DFT results

At the GGA-PBEsol level, tetragonal ordered InSb0.5As0.5 in No. 115 shows a bulk modulus B of 49 GPa.
At the PET-MAD-S 1.6 (machine-learned potential) level, rhombohedral BaSr2Pt3Sb3 in No. 155 shows a bulk modulus B of 64 GPa.
At the MACE-MPA-0 (machine-learned potential) level, monoclinic Ti5NiBPbSi in No. 6 shows a bulk modulus B of 134 GPa.
At the SevenNet-l3i5 (machine-learned potential) level, rhombohedral ordered AlP0.5As0.5 in No. 160 shows a bulk modulus B of 77 GPa.
According to PET-OMAD-S (machine-learned potential), tetragonal LiAlS2 in No. 122 has a bulk modulus B of 46 GPa.
At the GGA-PBE level, cubic SrPbTi2O6 in No. 225 shows a bulk modulus B of 171 GPa.
At the SevenNet-l3i5 (machine-learned potential) level, tetragonal Ag2InGaTe4 in No. 82 shows a bulk modulus B of 36 GPa.
According to PET-OMat-S (machine-learned potential), monoclinic ordered Sn0.2Si0.3Ge0.5 in No. 5 has a bulk modulus B of 58 GPa.
At the EAM (force field) level, monoclinic PdNi in No. 12 shows a bulk modulus B of 155 GPa.
According to r2SCAN meta-GGA, In3Al3P3SbAs2 in Pm has a bulk modulus B of 67 GPa.
At the PET-MAD-S 1.6 (machine-learned potential) level, rhombohedral In2Ga2As3Sb in No. 160 shows a bulk modulus B of 55 GPa.
According to GGA-PBEsol, monoclinic In4AlAs2Sb3 in No. 8 has a bulk modulus B of 49 GPa.
At the GGA-PBEsol level, rhombohedral ordered Mg0.8Zn0.2O in No. 166 shows a bulk modulus B of 166 GPa.
According to PET-OMat-S (machine-learned potential), triclinic SnPbSi3Ge5 in No. 1 has a bulk modulus B of 55 GPa.
At the SevenNet-l3i5+D3(BJ) (machine-learned potential) level, trigonal HgSbAsO6 in No. 149 shows a bulk modulus B of 115 GPa.
According to rigid-ion Morse (force field), orthorhombic Ti3SnO8 in No. 21 has a bulk modulus B of 183 GPa.
According to r2SCAN meta-GGA, tetragonal CdP2 in No. 98 has a bulk modulus B of 53 GPa.
At the GGA-PBEsol level, Cd2HgSeTe2 in P3m1 shows a bulk modulus B of 45 GPa.
At the PET-OMat-S (machine-learned potential) level, tetragonal In3AsP2 in No. 99 shows a bulk modulus B of 50 GPa.
According to rigid-ion Morse (force field), BaSrTiSnO6 in Pmmm has a bulk modulus B of 160 GPa.
At the MACE-MPA-0 (machine-learned potential) level, Li3AlGa2O6 in C2/m shows a bulk modulus B of 177 GPa.
At the PET-OMat-S+D3(BJ) (machine-learned potential) level, trigonal LiInTe2 in No. 156 shows a bulk modulus B of 26 GPa.
According to PET-OMat-S+D3(BJ) (machine-learned potential), monoclinic Bi2Sb2S3Te3 in No. 8 has a bulk modulus B of 32 GPa.
At the GGA-PBEsol level, trigonal Sc3In4GaBAl3N12 in No. 143 shows a bulk modulus B of 165 GPa.